Simulation summary

A Cl atom (in ClH2Si; bonded to Si) of reacted SiH2Cl2 (split into ClH2Si (on O) and Cl (on Al)) on hydroxylated α-Al2O3(1-102), with 4.1 terminal OH and 4.1 bridging OH per nm² (coverage 0.82 per nm²) was studied in r2SCAN on r2SCAN+rVV10 geometries (remark: other products may be lower), where its initial-state Bader charge of Cl (no core hole) equals -0.77 e, its final-state partial charge on Cl from Bader analysis, including the charge of the core hole equals -0.01 e and its adsorbate's uptake of Bader electrons in response to core ionisation (overstates the charge transfer) equals 0.13.
α-Ga<sub>2</sub>O<sub>3</sub> (R-3c) with In at 3.12% of the Ga positions and a dopant density of 1.3 × 10²¹ /cm³ (periodic array of neutral dopants, at the undoped r2SCAN lattice, site symmetry 3) was studied in r2SCAN (remark: not checked against measurements), where its ⟨d<sub>NN</sub>⟩ around In equals 2.124 angstrom, its distance from In to its closest neighboring atom equals 2.049 angstrom, its longest first-neighbour distance around the indium atom equals 2.200 angstrom, its In off-centering distance equals 0.08 angstrom and its average first-shell distance around the replaced atom in the undoped lattice equals 1.999 angstrom.
the reaction SiH3Cl* → SiH3* + Cl* on Si-terminated tetragonal MoSi2(112) precovered with 8.1 Cl per nm² (1.24 nm² cell) was studied in rev-vdW-DF2 (remark: this method missed its lab check on clean surfaces' barriers; the surface itself rearranges; the layer has a lower arrangement that the search missed; may include a further rebuilding of the surface), where its activation energy from the adsorbed reactant equals 2.41 eV.
Within transition-state theory on rev-vdW-DF2//r2SCAN+rVV10, the reaction HCl(g) → Cl* + H* (dissociative adsorption) at the two atoms of one dimer (bare As and bare As) on c(4×4)β reconstruction of clean AlAs(001) (dimer at the middle position of its block, surface cell of 1.28 nm²) (remark: r2SCAN+rVV10 missed its lab check on barriers) is found to have a lg(r/s⁻¹) per vacant site for reaction from the gas phase at 400 °C and 1 Torr of -1.4, a lg(r/s⁻¹) per vacant site for reaction from the gas phase at 550 °C and 1 Torr of -0.5 and a lg(r/s⁻¹) per vacant site for reaction from the gas phase at 700 °C and 1 Torr of 0.1.